Simulation summary

Formula & Space group & Case & Functional & Result \\
\hline
wurtzite GaN & P63mc & In on Ga's site next to Li on Ga's site, charge -1, spin 1/2, about Cs symmetry, nucleus: Ga with 4 N at 1.93 to 1.96 Å, 1.94 Å from the atom with the most spin, mean of 2 alike & hybrid DFT (HSE06) & ⁶⁹Ga nuclear quadrupole coupling eQV_zz/h 15.5 MHz; ηQ 0.32; atomic spin population (Voronoi partitioning) -0.005 electrons; net s-electron spin within the atom's projector augmented-wave sphere -0.005 electrons; net p-electron spin within the atom's projector augmented-wave sphere -0.010 electrons; d-orbital spin population in the atom's PAW sphere 0.008 electrons \\
zincite (zinc(II) oxide) & - & Cu(Zn)-Ga(Zn), charge +1, spin 1/2, about C1 symmetry, nucleus: Ga with 4 O at 1.84 to 1.87 Å, part of the defect, 3.37 Å from the atom with the most spin & PBEsol on HSE06 geometries & ⁶⁹Ga nuclear quadrupole coupling eQV_zz/h -7.43 MHz; atomic spin population (Voronoi partitioning) 0.000 electrons \\